{"formula": "V_Si near the Al₂O₃/Si(001) interface", "case": "3.0 Å into the Si from interface 2, the lower (001) face of Si against Al2O3, at a site bonded to 4 Si", "xc": "HSE", "remark": "one site in one model; one charge is only metastable; a nearby site is lower; a lower state of another sort isn't counted; this method missed its lab check; includes rebonding", "vertical level above valence band of Si (charge +2 to +1) [eV]": -0.05, "relaxation energy after the vertical transition (charge +2 to +1) [eV]": 0.20, "mass-weighted displacement ΔQ between the charge states (+2/+1) [amu^½ Å]": 4.5}
{"formula": "H_i in the interfacial region of Si₄O₅N₂ on Si(001)", "case": "0.0 Å inside a-Si₄O₅N₂ from interface 1, Si coordination number 1 (q = +1) and 1 (q = -1)", "xc": "HSE", "remark": "one site in one model; includes a wider rearrangement of the stack; its rebonding leaves an atom further out short of a bond; this method missed its lab check; includes rebonding", "vertical level above valence band of Si (charge 0 to +1) [eV]": -0.03, "relaxation energy after the vertical transition (charge 0 to +1) [eV]": 0.46, "mass-weighted displacement ΔQ between the charge states (+1/0) [amu^½ Å]": 4.8}
{"formula": "an O vacancy near the interface of ZrO2/SiO2 on Si(001)", "case": "3.7 Å into the amorphous ZrO2 from interface 3, the second interface of SiO2 with ZrO2, at a site bonded to 3 Zr", "xc": "HSE", "remark": "one site in one model; a metastable level; this method missed its lab check", "vertical level above valence band of Si (charge +1 to 0) [eV]": 1.36, "relaxation energy after the vertical transition (charge +1 to 0) [eV]": 0.79, "mass-weighted displacement ΔQ between the charge states (+1/0) [amu^½ Å]": 3.1}
{"formula": "O interstitial near the interfaces of a HfO₂/SiO₂/Si(110) gate stack", "case": "in a-SiO₂ at a distance of 1.1 Å from interface 1, where the upper Si(110) surface meets SiO₂, attached to 2 Si when q = 0 and 2 Si when q = -2", "xc": "HSE", "remark": "one site in one model; a metastable level; its rebonding leaves an atom further out short of a bond; this method missed its lab check", "vertical level above valence band of Si (charge -1 to -2) [eV]": 0.88, "relaxation energy after the vertical transition (charge -1 to -2) [eV]": 0.38, "mass-weighted displacement ΔQ between the charge states (-1/-2) [amu^½ Å]": 3.0}
{"formula": "V_Si near the Si₂N₂O/Si(001) interface", "case": "Si side of interface 1, 0.9 Å in, 2×N + 2×Si bonding", "xc": "HSE", "remark": "one site in one model; a nearby site is lower; a lower state of another sort isn't counted; includes a wider rearrangement of the stack; the carrier is trapped on other atoms nearby; its rebonding leaves an atom further out short of a bond; this method missed its lab check", "vertical level above valence band of Si (charge 0 to -1) [eV]": 1.23, "relaxation energy after the vertical transition (charge 0 to -1) [eV]": 0.28, "vertical level above valence band of Si (charge -1 to 0) [eV]": 0.74, "relaxation energy after the vertical transition (charge -1 to 0) [eV]": 0.22, "mass-weighted displacement ΔQ between the charge states (0/-1) [amu^½ Å]": 1.8}